With PBEsol, we obtain for the band of the symmetric C-H stretch of CH3 bonded to Si (2 modes per cell) at the reacting site after the step SiMe3* → SiMe2* + Me* (earlier: SiMe3(NMe2) dissociates at its bond to NMe2) on Ir(111) (clean) (1.0 nm² supercell) (remark: not checked against measurements; the product may have lower forms) an IR band intensity per simulation cell (electric field along the surface normal) of 1.2 km/mol.
With HSE06 on r2SCAN geometries, we obtain for an O atom (bonded to 1 In and 2 Ga; 3.58 Å from the defect) at interstitial H (charge -1; as H on metal; nearest metals Ga at 1.9 Å, In at 1.9 Å, Ga at 3.0 Å, Ga at 3.2 Å and Ga at 3.5 Å) in amorphous In-Ga mixed oxide with a molar In-to-Ga ratio of 1:5 (remark: such values missed their lab check; a learned potential made the glass; usually not the lowest form at this charge) an electric quadrupole coupling constant C_Q of the O-17 nucleus of 5.38 MHz.
With RPBE-D3//r2SCAN+rVV10, we obtain for HCOOH on a Ge(100)-(2×1) slab whose dimers each hold one OH and one H, with all OH on the same side of the row (0.78 intact molecules per nm²) (remark: not checked against measurements) an adsorbate binding energy Eb (more negative = stronger binding) of -0.70 eV.
With LAK on r2SCAN geometries, we obtain for an O atom (bonded to 4 In; 3.11 Å from the defect) at interstitial H (charge -1; as H on metal; nearest metals In at 1.8 Å, In at 2.1 Å, In at 2.3 Å, In at 2.8 Å and In at 3.5 Å) in amorphous In-Ga mixed oxide with a molar In-to-Ga ratio of 3:1 (remark: such values missed their lab check; a learned potential made the glass; usually not the lowest form at this charge) an electric quadrupole coupling constant C_Q of the O-17 nucleus of 2.37 MHz.
With a mean-field microkinetic model on RPBE//rev-vdW-DF2 (worse than guessing on published processes), we obtain for thermal ALD of W on W(110) from WH2Cp2, then O2, then CH3OH (doses: 10 Pa for 2 s then 100 Pa for 10 s then 100 Pa for 10 s, with 5 s purges) (remark: this model missed its lab check; the precursor already loosens a ligand as it lands; the model has no sink for the precursor's carbon, so any that stays limits growth; no sign that the precursor is stable; saturation is unsure, as dense layers rebuild the surface) a highest temperature of the ALD window, scanned from 50 to 400 °C of 400 °C.
Calculations on (CH3)2NNH2 adsorbed on Ru(0001) precovered with 9.8 NH per nm² (1.02 nm² cell) with rev-vdW-DF2 yield a total net Bader charge summed over the adsorbate atoms of -0.01 e, a Δφ on adsorption of -0.08 eV and a maximum harmonic vibrational wavenumber of the adsorbate of 3256 cm-1.
With RPBE, we obtain for a single Al adatom at an A step (with a square microfacet) of Co(0001) (remark: the same calculation in r2SCAN+rVV10 missed its lab check on barriers) a hop barrier on the terrace at the top of the step of 0.033 eV, an energy barrier for hops parallel to the step, at its lower edge of 0.312 eV, an Ea for step descent by hopping (initial state at the upper step edge) of 0.503 eV, an EES (hopping), descent saddle relative to terrace saddle of 0.497 eV, a descent saddle-point energy for the exchange mechanism, relative to the upper-edge adsorption site of 0.406 eV and an Ehrlich–Schwoebel barrier for exchange (step-descent saddle energy minus terrace saddle energy) of 0.401 eV.
With binary-encounter-Bethe (BEB) theory on G0W0 levels//ωB97X-D3(BJ), we obtain for gaseous BMeBr2 (name: dibromo(methyl)borane) (remark: not checked against measurements) a 100 eV total electron ionisation (EI) cross-section of 12.6 Å², a 200 eV total electron ionisation (EI) cross-section of 9.50 Å², a 500 eV total electron ionisation (EI) cross-section of 5.36 Å² and a 1000 eV total electron ionisation (EI) cross-section of 3.20 Å².
Calculations on diffusion of interstitial oxygen in ZrN in Fm-3m with r2SCAN+rVV10 + harmonic transition-state theory on rescaled r2SCAN geometries and vibrations (remark: not checked against measurements; most of the impurity would be trapped at vacancies, so a measured diffusivity would be lower) yield a log10 diffusivity (m²/s, T = 100 °C) of -38.2, a log10 diffusivity (m²/s, T = 400 °C) of -23.7, a log10 diffusivity (m²/s, T = 800 °C) of -17.0, a diffusion activation energy Q (from the slope of the Arrhenius plot at 400 °C) of 2.41 eV and a log₁₀[D₀/(m² s⁻¹)] at 400 °C of -5.7.
Calculations on CH3CCC(CH3)O adsorbed on Al/Rh-terminated RhAl(110) precovered with 5.9 O per nm² (1.01 nm² cell) with rev-vdW-DF2 (remark: this method missed its lab check on clean surfaces; the surface itself rearranges) yield an adsorption energy ΔE_ads (exothermic negative) of -3.04 eV and a change in adsorption energy relative to the clean surface (positive = weaker binding) of -0.24 eV.
With r2SCAN, we obtain for BAs (F-43m) with Ge on 6.25% of the B sites (2.3×10²¹ cm⁻³) (periodic array of neutral dopants, at the undoped r2SCAN lattice, no spin-orbit coupling) (remark: the same calculation in HSE06 missed its lab check; the Fermi level is uncertain) an EF − EV of 1.657 eV.
With r2SCAN+rVV10, we obtain for a C atom (in C6H5CoO; bonded to O and Co, and to 2 Cu of the surface) of the adsorbed product of the step CoCp(CO)2 → Co(C5H5)(CO)* + CO* on Cu(110) (clean surface) (at a coverage of 0.93/nm²) (remark: the product may have lower forms) a bond length d(C-O) of 1.18 angstrom, a bond length d(C-Co) of 1.76 angstrom, a shortest C–Cu_surf bond distance of 2.08 angstrom, a d_max(C–Cu_surf) of 2.09 angstrom and a vertical distance above the highest heavy atom of the adsorbate-free surface of 1.7 angstrom.
With one-shot HSE06 on r2SCAN+rVV10 orbitals and geometries, we obtain for a free-standing (101) film of 6 cation layers cut from anatase (I41/amd) TiO2 (2×1 cell, bare, doped with 1 La for Ti and 1 F for O per 39 Å² cell, dopants in the second cation layer) (remark: not checked against measurements; one-shot gaps come out too wide in this compound; the k-mesh can miss a band edge) an electron affinity (EA) at the face closest to the dopants of 3.61 eV, a surface electron affinity on the side of the slab furthest from the dopant atoms of 4.26 eV and a calculated E_gap (counting any surface states) of 4.10 eV.
Calculations on an In atom (with a share of the trapped electrons; neighbours O at 2.17, 2.19, 2.26, 2.29 and 2.35 Å; nearest metal In at 2.95 Å; 2.68 Å from the defect) at interstitial H (charge -1; as a hydroxyl; nearest metals Ga at 2.4 Å, Ga at 2.5 Å, Zn at 2.5 Å, In at 2.7 Å and In at 2.7 Å) in amorphous InGaZnO_x (In/Ga/Zn molar ratio 3/2/1) with r2SCAN (remark: such values missed their lab check, which had only other elements; a learned potential made the glass; it may ionize in a larger cell; metals trap two of the electrons, and in HSE06 such forms are almost never as stable as charge +1) yield a ¹¹⁵In quadrupolar coupling constant C_Q of 142 MHz and an asymmetry parameter of the nuclear quadrupole interaction of 0.16.
With r2SCAN+rVV10, we obtain for an isolated W adatom on Al(111) whose top layer contains Cu at a fraction of 1/4 (remark: this method missed its lab check on metal adatoms; the added element's arrangement is assumed; one such structure, met by chance) an adsorption energy referenced to the free atom, for the incorporated or reconstructed state of -7.392 eV.
With PBEsol ΔSCF on r2SCAN+rVV10 geometries, we obtain for a C atom (bonded to 2 H, and to O and Si of the surface) of intact adsorbed CH2 on (0001) surface of α-quartz (SiO₂) with 9.7 geminal silanol groups per nm² (at a coverage of 0.70/nm²) (remark: its lab check passed, but had no case like this; at best metastable, as a reacted form is lower) a C 1s binding energy (referenced to the vacuum level of the adsorbate-free surface, calibrated to one measured line) of 291.56 eV.
Calculations on rock salt ZnO with S on 8.33% of the anion sites (no external stress, supercell composition Zn₄₈O₄₄S₄) with HSE06 on r2SCAN+rVV10 geometries (remark: not checked against measurements) yield an E_VBM − E_VBM(wurtzite), aligned at the anions of 0.44 eV and a CBM offset from the wurtzite phase with alignment at the anions of 0.19 eV.
With r2SCAN+rVV10, we obtain for an adatom of F on free-standing monolayer MoS2 (2H) under 4% biaxial tension (remark: depends on the cell's size; not checked against measurements) a binding energy of the free neutral atom to the sheet (positive if bound) of 1.47 eV.
Calculations on Mg-doped polar orthorhombic Hf₀.₇₅Zr₀.₂₅O₂ (Pca2₁) with Mg on 6.25% of cation sites and charge-compensating vacancies on 3.12% of O sites (stress-free, one SQS (Hf₂₃Zr₇Mg₂O₆₂), homogeneous switching, polar layers become spacers and spacers become polar) with LDA (remark: the same calculation in r2SCAN+rVV10 missed its lab check; real films switch at far lower fields) yield an intrinsic coercive field from the maximum slope of the switching path, forward of 10.9 MV/cm and an Ec,int from the path's maximum slope, backward direction of 4.6 MV/cm.
With r2SCAN on HSE06 geometries, we obtain for substitutional ruthenium on the zirconium site in monoclinic ZrO₂ in P2₁/c (charge -1, spin 1/2, about C1 symmetry, nucleus: Zr with 7 O at 2.05 to 2.29 Å, 3.33 Å from the atom with the most spin) a N↑ − N↓ in the atom's Voronoi cell of 0.001 electrons.
Calculations on the second transition state in the aqueous cleavage of the Si-H bond of SiH2(OH)-H by water (3 further explicit waters, in pure water, associative path; at this point: Si-H breaks and H transfer) with ωB97M-V/SMD//B3LYP-D4 yield a Si-H Wiberg bond order (bond to the leaving group) of 0.38, an intrinsic atomic orbital (IAO) charge on the Si center of 1.24 e and an IAO charge on the leaving H of -0.28 e.
Calculations on the manganese-boron pair (Mnᵢ–B_Si) in diamond cubic Si in Fd-3m (total spin moment of 5 μB in the +1 charge state and 4 μB in the 0 charge state) with r2SCAN (remark: such values missed their lab check) yield a luminescence band width at 0 K for capture of an electron by the defect with charge +1 of 0.08 eV and an emission linewidth at 0 K for hole capture by the 0 charge state of 0.10 eV.
Calculations on the gas-phase ligand exchange SiHF3 + AlH3 → SiH2F2 + AlH2F with transition-state theory with Eckart tunneling on ωB97M-V//ωB97X-D3(BJ) (remark: not checked against measurements; overstated, as the saddle lies below the reactants) yield a common logarithm of the limiting high-pressure reaction probability per collision at 100 °C of -4.3, a common logarithm of the limiting high-pressure reaction probability per collision at 200 °C of -4.2, a common logarithm of the limiting high-pressure reaction probability per collision at 300 °C of -4.2 and a common logarithm of the limiting high-pressure reaction probability per collision at 400 °C of -4.1.
With PBEsol ΔSCF on HSE06 geometries, we obtain for a Si atom (bonded to 3 O at 1.60 to 1.80 Å and 1 Hf at 3.02 Å; 1.2 Å from the defect's centre; 0.3 Å into the amorphous HfO2 from the SiO2/HfO2 interface nearest the channel's upper face) at an O vacancy (charge 0; 0.1 Å into the amorphous SiO2 from the SiO2/HfO2 interface nearest the channel's upper face) in a stack of HfO₂/SiO₂/Si(001) (remark: atoms' shifts narrowly missed their lab check; one small model of the interface; a final state kept from drawing electrons into an empty level; the frozen core made Si's shifts 12% too large in test molecules; includes this model's interface dipole) a Si 2p core-level shift relative to the mean binding energy inside defect-free Si of 1.97 eV, an initial-state term of the Si 2p XPS chemical shift, measured from the mean peak position within the Si layer of the defect-free model of 0.64 eV and a Si 2p final-state shift, referenced to the mean peak position in the interior of the pristine Si of 1.33 eV.
Calculations on HfO₂ + 6.25 at.% Gd (cation basis), orthorhombic Pbca, antipolar, with 1.56% of O sites empty to balance the dopant charge (film constrained in plane to the (111) net of the polar phase, biaxially strained by -3%, own lowest-energy orientation, alloy modeled by one Hf₃₀Gd₂O₆₃ SQS) with HSE06 on r2SCAN+rVV10 geometries (remark: not checked against measurements) yield an energy above the polar Pca2_1 film of -9.9 meV per formula unit.
With r2SCAN, we obtain for La migration by the vacancy mechanism in VN in P-6m2 (on V's site, paired with a vacancy of V) (remark: this method missed its lab check; a structure wasn't relaxed in its final electronic state) an Ea for diffusion at constant cv of 1.06 eV.
Calculations on a 5-layer stack of MoSe2 in AbA CaC BcB CaC AbA stacking (sites lettered from the bottom, anions in capitals) with rev-vdW-DF2 with spin-orbit coupling (remark: not checked against measurements) yield an energy of the conduction band bottom at 0.56 of the Γ-to-K line with the top-side vacuum level set to zero of -4.386 eV, a share of the CBM partial charge density in layer 1 from the bottom of 6 %, a share of the CBM partial charge density in layer 2 from the bottom of 23 %, a share of the CBM partial charge density in layer 3 from the bottom of 42 %, a share of the CBM partial charge density in layer 4 from the bottom of 23 % and a share of the CBM partial charge density in layer 5 from the bottom of 6 %.
With PBEsol ΔSCF on r2SCAN+rVV10 geometries, we obtain for a Si atom (in Cl3Si; bonded to 3 Cl, and to Hf of the surface) of the adsorbed product of the step SiCl3* → SiCl2* + Cl* (earlier: Si2Cl6 dissociates at its bond to SiCl3; SiCl3 = trichlorosilyl) on bare monoclinic-phase HfO₂ (-111) substrate (at a coverage of 0.76/nm²) (remark: its lab check passed, but had no case like this; the product may have lower forms) a Si 2p3/2 binding energy (referenced to the vacuum level of the adsorbate-free surface, calibrated to one measured line) of 106.77 eV.
Calculations on the H interstitial near the SiO₂/4H-SiC(1-100) interface (5.6 Å into the 4H-SiC from interface 2, bonded to 1 C at charge +1, bonded to 4 Si at charge -1, Fermi level at the VBM of 4H-SiC, against H2 molecules) with r2SCAN (remark: one site in one model; not checked against measurements) yield a defect formation energy in charge state +1 of 1.07 eV, a defect formation energy in charge state 0 of 2.99 eV and a defect formation energy in charge state -1 of 3.76 eV.
Calculations on polar orthorhombic (Pca21) Hf₀.₅Zr₀.₅O₂ with Al on 3.12% of the cation sites and H on 1.56% of the anion sites (no applied stress, one quasirandom Zr₁₆Hf₁₅AlO₆₃H supercell, single-domain homogeneous reversal by way of the T phase (P4_2/nmc)) with r2SCAN+rVV10 (remark: not checked against measurements) yield a polarization switching barrier of 52.6 meV per formula unit, a relative energy of the reversed state (initial state = 0, dopants not redistributed) of 15.2 meV per formula unit and a switched charge density along c divided by two (Ps) of 51.7 μC/cm².
With r2SCAN, we obtain for substitutional zirconium on the tantalum site in Ta₂N in P-31m (rich limits from the elemental reference phases or the onset of spontaneous vacancy formation, neglecting secondary compound phases) (remark: not checked against measurements) a defect formation energy of dissolved Zr, Ta-rich chemical potentials, bulk Zr reference of -0.62 eV and a defect formation energy of dissolved Zr, N-rich chemical potentials, bulk Zr reference of -2.16 eV.
With LDA, we obtain for monoclinic ZrO₂, space group P21/c, doped with scandium (12.5% of cation sites) and containing 3.12% compensating oxygen vacancies (film constrained in plane to the (001) net of the polar phase, biaxially strained by -2%, own lowest-energy orientation, alloy modeled by one Zr₂₈Sc₄O₆₂ SQS) (remark: not checked against measurements) a pseudocubic short-axis length of 4.924 angstrom, an intermediate pseudocubic lattice constant of 5.045 angstrom and a longest edge of the pseudocubic cell of 5.351 angstrom.